Simulation summary

| Compound | Symmetry | Theory | Result |
|---|---|---|---|
| cubic Tl1 Tm1 | Pm$\bar{3}$m, No. 221 | r2SCAN | electrons per atom (filled shells, Tm 5d) 2.0; band centre from the Fermi level (filled shells, Tm 5d) -2.37 eV; electrons per atom (filled shells, Tl 6s) 1.3; band centre from the Fermi level (filled shells, Tl 6s) -7.17 eV; electrons per atom (filled shells, Tl 6p) 2.2; band centre from the Fermi level (filled shells, Tl 6p) -2.39 eV |
| tetragonal Ba2 Mn1 O7 Si2 | P4$_{2}$/mnm, No. 136 | r²SCAN+U | electrons per atom (filled shells, Ba 5p) 5.9; band centre from the valence band top (filled shells, Ba 5p) -11.24 eV; electrons per atom (filled shells, Mn 3d) 5.2; band centre from the valence band top (filled shells, Mn 3d) -1.86 eV; electrons per atom (filled shells, Si 3p) 0.9; band centre from the valence band top (filled shells, Si 3p) -4.67 eV |
| tetragonal Ni1 Sc1 Zn5 | P4/mmm, No. 123 | r2SCAN | electrons per atom (filled shells, Sc 3d) 2.4; band centre from the Fermi level (filled shells, Sc 3d) -1.68 eV; electrons per atom (filled shells, Ni 3d) 9.1; band centre from the Fermi level (filled shells, Ni 3d) -1.78 eV; electrons per atom (filled shells, Zn 3d) 10; band centre from the Fermi level (filled shells, Zn 3d) -7.22 eV |
| trigonal B2 Mn4 O25 S6 | P$\bar{3}$, No. 147 | r²SCAN+U | electrons per atom (filled shells, O 2p) 4.9; band centre from the valence band top (filled shells, O 2p) -3.88 eV |
| orthorhombic Gd1 La2 O7 Sb1 | Imma, No. 74 | r2SCAN | electrons per atom (filled shells, Gd 4f) 7.1; band centre from the valence band top (filled shells, Gd 4f) -1.87 eV; electrons per atom (filled shells, Sb 5s) 0.7; band centre from the valence band top (filled shells, Sb 5s) -7.77 eV; electrons per atom (filled shells, Sb 5p) 1.1; band centre from the valence band top (filled shells, Sb 5p) -4.40 eV |
| Gd3Rh2Cd3 | P-62m | r2SCAN | electrons per atom (filled shells, Cd 4d) 9.9; band centre from the Fermi level (filled shells, Cd 4d) -9.08 eV |
| orthorhombic Se3 Sn1 Ti1 | Pnma, No. 62 | r²SCAN+rVV10 | electrons per atom (filled shells, Ti 3d) 2.6; band centre from the valence band top (filled shells, Ti 3d) -2.92 eV; electrons per atom (filled shells, Sn 5s) 1.8; band centre from the valence band top (filled shells, Sn 5s) -5.85 eV; electrons per atom (filled shells, Sn 5p) 1.8; electrons per atom (filled shells, Se 4p) 4.5 |
| tetragonal Ag6 Ga1 Mg2 | P4$_{2}$/mnm, No. 136 | r2SCAN | electrons per atom (filled shells, Ag 4d) 9.9; band centre from the Fermi level (filled shells, Ag 4d) -5.26 eV; electrons per atom (filled shells, Ga 4s) 1.5; band centre from the Fermi level (filled shells, Ga 4s) -6.63 eV; electrons per atom (filled shells, Ga 4p) 3.1; band centre from the Fermi level (filled shells, Ga 4p) -3.25 eV |